Calculated properties

Q: What does r²SCAN give for BaCr2Te4 (P-1) (remark: the magnetic order is undecided)?
A: The largest atomic magnetic moment is 3.40 μB, the volume magnetization μ_0M is 0.31 T, the abs(P(E_F)) is 96 % and the min(E_non-FM) − E_FM is 0.0 meV per magnetic atom.

Task: estimate the r2SCAN+U result for Cu3PdO4 (Cmmm).
Answer: volume 11 Å³/atom

Q: What does r2SCAN+rVV10 give for BNO4 (P212121)?
A: The magnetic moment is 0.0 μ_B/atom.

Q: What does r²SCAN give for TmSc3O6 (R3)?
A: The formation energy from the elements is -3.9 eV/atom.

Task: estimate the r2SCAN+rVV10 result for AgBSe2 (I-42d).
Answer: volume 19 Å³/atom

Task: estimate the r²SCAN result for Cr3SiTe3 (Cm).
Answer: formation energy from the elements 0.1 eV/atom

Task: estimate the r2SCAN+rVV10 result for Ta3SiBi2 (P-1).
Answer: formation energy from the elements -0.3 eV/atom

Task: estimate the r²SCAN result for Ba2CuZrN3 (Cmcm) (remark: the magnetic order is undecided).
Answer: largest atomic magnetic moment 0.05 μB, volume magnetization μ_0M 0.01 T and abs(P(E_F)) 20 %

Q: What does r2SCAN+U give for CuSiO3 (Pbcn) (remark: the magnetic order is undecided)?
A: The largest atomic magnetic moment is 0.76 μB, the volume magnetization μ_0M is 0.00 T and the min(E_non-FM) − E_FM is -1 meV per magnetic atom.

Q: What does r²SCAN give for Nb (Pm-3n) (no spin)?
A: The density is 8.34 g/cm^3, the cohesive energy is 6.33 eV/atom and the density of states at the Fermi level is 1.29 per eV per atom.
In the lab, Nb (Im-3m) shows a density of 8.569 g/cm³ (293 K) and a cohesive energy of 7.71 eV per atom (heat of sublimation).

Task: estimate the r²SCAN result for AgZn5C3 (Pmc21).
Answer: volume 13 Å³/atom

Task: estimate the r2SCAN+U result for Cu3InO6 (Cmmm) (remark: not an altermagnet, but too close in energy to one to be ranked).
Answer: current spin polarization along the optimal direction 0.00 %, maximum altermagnetic spin splitting 0.00 eV and average altermagnetic spin splitting 0.000 eV

Task: estimate the r²SCAN result for MgCdSi (P1).
Answer: magnetic moment 0.0 μ_B/atom

Task: estimate the r²SCAN result for BaPd5Bi3 (Cmcm).
Answer: bulk modulus 81 GPa

Task: estimate the HSE06+D3 result for Ag2RhSiSe5 (P-1).
Answer: calculated energy band gap 0.9 eV

Task: estimate the r²SCAN result for Ca2MgMn2O2N2 (I4/mmm).
Answer: largest atomic magnetic moment 3.59 μB, volume magnetization μ_0M 0.00 T and min(E_non-FM) − E_FM -745 meV per magnetic atom

Q: What does r2SCAN+rVV10 give for (AsF3)(BF3) (P1)?
A: The formation energy from the elements is -2.6 eV/atom.

Q: What does r²SCAN give for Nb3MoMn8Sn4 (Pm-3m)?
A: The modulus of elasticity in shear is 45 GPa and the E is 120 GPa.

Task: estimate the HSE06 with spin-orbit coupling result for Cu2CdSiS4 (Pmn21).
Answer: E_g,dir − E_g (HSE06+SOC) 0.00 eV and HSE06 band gap reduction due to spin-orbit coupling 0.01 eV

Task: estimate the r2SCAN+rVV10 result for the (110) surface of Ca2ZrS4 (Pnma).
Answer: surface energy γ 0.9 J/m2

Task: estimate the r²SCAN result for the (0001) surface of RbCr3O8 (P-3).
Answer: surface energy γ 0.3 J/m2

Q: What does r2SCAN+rVV10 give for Bi4OTe3IF3 (P3m1)?
A: The density is 7.94 g/cm^3, the energy above the lowest-energy combination of other phases is 148 meV per atom and the cohesive energy is 3.16 eV/atom.

Q: What does PBEsol+DMFT at 600 K with a fixed double counting, paramagnetic give for MnAl3 (P42/mnm) (double counting: fixed, bands: pbesol, kelvin: 600)?
A: The band gap of the paramagnetic state from DMFT is 0.0 eV, the m*/m_band (DMFT) is 2.00, the coefficient of the T-linear electronic heat capacity per formula unit in DMFT is 17.8 mJ/(mol K²), the largest persistent on-site moment along one axis in the paramagnetic DMFT solution is 0.87 μB and the maximum root-mean-square z component of the instantaneous local moment in DMFT is 2.04 μB.
Measurements on MnAl3 (phase not stated) find a band gap of 0 eV (metallic, no gap).

Task: estimate the GGA-PBEsol result for HfCrAs (Pnma).
Answer: volume 15 Å³/atom

Task: estimate the r2SCAN+U result for CuMgO2 (Pmma).
Answer: volume 9 Å³/atom

Task: estimate the r2SCAN+rVV10 result for Y2VTe5 (C2/m).
Answer: volume 28 Å³/atom

Task: estimate the HSE06 result for ordered Rb0.5K0.5S (P-62m).
Answer: calculated min. direct gap 2.83 eV and calculated electronic band gap E_g with SOC included 2.63 eV

Q: What does r²SCAN give for TmPtScO5 (C2/c) (remark: 4f moments left out)?
A: The magnetic moment is 0.0 μ_B/atom.

Q: What does r²SCAN give for Ba4CoFeN4 (P4/mmm) (remark: the magnetic order is undecided)?
A: The largest atomic magnetic moment is 2.01 μB, the volume magnetization μ_0M is 0.26 T, the abs(P(E_F)) is 55 % and the min(E_non-FM) − E_FM is 1 meV per magnetic atom.

Task: estimate the r2SCAN+U result for BiFe2O5 (Pbam).
Answer: modulus of elasticity in shear 64 GPa and E 161 GPa

Q: What does r2SCAN+U give for Cu5Co13O24 (Cm)?
A: The volume magnetization μ_0M is 0.00 T and the min(E_non-FM) − E_FM is -12 meV per magnetic atom.

Task: estimate the r²SCAN result for In2C (I-4m2).
Answer: volume 24 Å³/atom